## the reaction RhH(PF3)4(g) + 1/2 Si2H6(g) → RhSi(s) + 4 PF3(g) + 2 H2(g)
ωB97M-V with measured sublimation enthalpies and rev-vdW-DF2's formation energy of the solid results
remark: this method missed its lab check
reaction enthalpy at 298 K: -0.36 eV

## the reaction 2 Ni(CO)4(g) + 3 SiH2Cl2(g) → Ni2Si(s) + 2 SiHCl3(g) + 8 CO(g) + 2 H2(g)
ωB97M-V with measured sublimation enthalpies and rev-vdW-DF2's formation energy of the solid results
remark: this method missed its lab check
reaction enthalpy at 298 K: -0.38 eV

## reaction MoCp(CO)2(NO)(g) + 5 O2(g) → Mo(s) + 6 CO2(g) + CO(g) + 5/2 H2(g) + 1/2 N2(g)
CCSD(T) with measured sublimation enthalpies results
reaction enthalpy at 298 K: -23.49 eV

## conversion of RuO4(g) + 4 SiH4(g) into elemental Ru(s) + 4 SiH3OH(g)
ωB97M(2) with measured sublimation enthalpies results
remark: the same calculation in ωB97M-V missed its lab check
reaction enthalpy at 298 K: -10.09 eV